DFT results

LaAuAgGe2 (space group I-4m2) by PBEsol -> E$_{f}$ -0.60 eV/atom
LaNiBi$_{2}$ (space group P4/nmm) by SevenNet-l3i5 (machine-learned potential) -> E$_{f}$ -0.58 eV/atom
Sb4SSeTe4 (space group Pm) by LDA -> E$_{f}$ -0.15 eV/atom
Ga4SeTe5 (space group R-3m) by r2SCAN+SOC (remark: doubtful: it includes the strain energy of another functional's geometry) -> E$_{f}$ -0.23 eV/atom
Sn2PtSeS5 (space group Cm) by r2SCAN+rVV10 -> E$_{f}$ -0.58 eV/atom
K2CdSnS4 (space group C2) by AM05 -> E$_{f}$ -0.80 eV/atom
MgRh$_{2}$B$_{2}$ (space group I4/mmm) by HSE06 (remark: doubtful: it includes the strain energy of another functional's geometry) -> E$_{f}$ -0.59 eV/atom
CoNiSn$_{4}$ (space group R$\bar{3}$m) by HSE06 -> E$_{f}$ -0.05 eV/atom
half-Heusler NbIrGe (space group F-43m) by AM05+SOC (remark: doubtful: it includes the strain energy of another functional's geometry) -> E$_{f}$ -0.58 eV/atom
TaNb3P3N (space group Cm) by optB88-vdW (remark: doubtful: it includes the strain energy of another functional's geometry) -> E$_{f}$ -0.96 eV/atom
Pt$_{5}$Ag (space group Cmmm) by MACE-MPA-0 (machine-learned potential) -> E$_{f}$ 0.03 eV/atom
V$_{3}$Mn$_{6}$AlGa$_{2}$ (space group Immm) by SevenNet-0 (machine-learned potential) -> E$_{f}$ -0.27 eV/atom